Computed values

Q: What does r²SCAN give for monoclinic HfY2N3 (C2/m)?
A: The mass density is 8.22 g/cc, the formation energy with respect to competing phases is 2 meV atom⁻¹, the crystal binding energy relative to isolated atoms is 6.81 eV/atom and the D(E_F) is 0.17 per eV per atom.

Task: estimate the r²SCAN result for trigonal Hf6N7(01-13) (P-3m1) (slab: large).
Answer: energy of fluorine adsorption with the regularized-restored SCAN (r²SCAN) functional -2.99 eV

Q: What does r²SCANh give for rhombohedral Fe14Ca4O25 (R32)?
A: The calculated E_g is 1.9 eV.

Q: What does r²SCAN+rVV10 give for Au (Cmmm)?
A: The net magnetization is 0.0 μB per atom.

Task: estimate the HSE06+D3 result for monoclinic ThPbO4 (P2_1/c).
Answer: volume per atom 14 Å³/atom

Task: estimate the r²SCAN result for trigonal Hf2Lu3N4 (P-3m1).
Answer: rigidity modulus 143 GPa and modulus of elasticity 343 GPa

Q: What does r²SCAN+rVV10 give for orthorhombic Sn2Sr5As6 (Pbam)?
A: The net magnetization is 0.0 μB per atom.

Task: estimate the r²SCAN result for antiperovskite CuNi3N.
Answer: net magnetization 0.2 μB per atom